| crystal | space group | functional | ΔEf [eV per atom] |
|---|---|---|---|
| BiSnInLa | Pmmm | r²SCAN+rVV10 | -0.63 |